We ran DFT-HSE06 on BaRhNiGa₂ (I-4m2, No. 119) and found that its mean atomic volume is 20.7 Å³ per atom.
In the lab, Si0.5Ge0.5 (alloy, amorphous) shows an optical gap of 1.45 eV (film, hydrogenated a-Si,Ge:H, about 50 at.% Ge, glow discharge, Tauc plot). When ordered Si₀.₅Ge₀.₅ (P-3m1, No. 164) (+0.75% equibiaxial strain in (0001)) is calculated with BEEF-vdW, the calculated band gap Eg is 0.00 eV.
We ran DFT (LDA) on WC-type molybdenum mononitride ([11-20], [0001] shear strain component = +3.6%) (remark: without LO-TO splitting) and found that its highest optical phonon frequency at Γ is 570 cm-1.
When Ti₂SiN (R-3m, No. 166) is calculated with DFT-PBEsol, the minimum optical phonon frequency ω_min at the Γ point (imaginary modes negative) is 180.2 cm-1.
When ZrTiBSe (P-6m2, No. 187) (in the unit cell of ZrTiCSe) is calculated with LAK, the near-Fermi-level density of states (DOS, window half-width ≈ 0.2 eV) is 0.447 states/eV per atom.
We ran DFT-PBEsol on Y₂Pt₃AuAl₂ (P3m1, No. 156) (in the unit cell of Y₂Pt₃NiAl₂) and found that its near-Fermi-level density of states (DOS, window half-width ≈ 0.2 eV) is 0.512 states/eV per atom.
We ran HSE06+BSE on Pb₃Hf₂O₇ (I4/mmm, No. 139) and found that its n_BSE(589 nm) is 2.735.
When PbGe₂Br₆ (C2/m, No. 12) is calculated with DFT (LDA) (remark: doubtful: it relaxed to a cell whose proportions differ from the given one's by over 8%), the heat of formation is -0.96 eV per atom.
We ran r2SCAN+SOC on SrCuPb (I4₁md, No. 109) and found that its mean atomic volume is 27.6 Å³ per atom.
We ran SevenNet-0 (machine-learned potential) on Cs₂SnF₃Br (I4mm, No. 107) and found that its mean atomic volume is 32.5 Å³ per atom.
When Y₃PdCu₂ (P4/mmm, No. 123) is calculated with DFT-r2SCAN, the resistivity ρ at 300 K is 25.7 uOhm cm.
We ran SevenNet-l3i5 (machine-learned potential) on Ru₅PdSi₄ (P4/mmm, No. 123) and found that its second-order elastic constant C44 is 20.85 GPa, its ν_VRH is 0.420, its isotropic aggregate VP is 5.794 km s⁻¹, its vt (polycrystal) is 2.155 km s⁻¹ and its θD from elastic constants is 308.8 K.
When NiTa7 (P4/mmm) is calculated with DFT-r2SCAN, the minimum optical phonon frequency ω_min at the Γ point (imaginary modes negative) is 98.71 cm-1.
When WCu₄ (I4/mmm, No. 139) is calculated with LDA (VWN) (remark: doubtful), the near-Fermi-level density of states (DOS, window half-width ≈ 0.2 eV) is 0.463 states/eV per atom.
Experiment gives SnO (P4/nmm) a smallest direct gap of 2.5 eV. When tin(II) oxide (P6₃mc, No. 186) is calculated with HISS, the calculated min. direct gap is 1.507 eV.
We ran DFT (LDA) on Ti2MoAu (Fm-3m) and found that its heat of formation is -0.33 eV per atom.
When Sc₂CSe (P6₃/mmc, No. 194) is calculated with HSE12s, the mean atomic volume is 16.3 Å³ per atom.
When TaSi₂C₃ (P3m1, No. 156) (-1% [0001] uniaxial strain) is calculated with DFT-r2SCAN, the average transverse strain is 0.181 %.
When ZnSiN2 (I-42d) is calculated with HISS, the incompressibility is 232 GPa.
We ran GW (G0W0@HSE06) on LiGaSeS (I2₁2₁2₁, No. 24) (-0.75% equibiaxial strain in (001)) and found that its calculated min. direct gap is 4.500 eV.
When SrNa2SiSSe3 (Cm) is calculated with evGW@r2SCAN, the calculated band gap Eg is 4.35 eV.
When MnCoSi₄ (P4/mmm, No. 123) is calculated with DFT-PBEsol, the mean atomic volume is 12.5 Å³ per atom.
When ZrV₂C (Cmcm, No. 63) is calculated with mBEEF (remark: doubtful: it includes the strain energy of another functional's geometry), the heat of formation is -0.33 eV per atom.
When La₃Y₃Au₄Zn₂ (I4/mmm, No. 139) is calculated with vdW-DF-C09 (remark: doubtful: it includes the strain energy of another functional's geometry), the heat of formation is -0.60 eV per atom.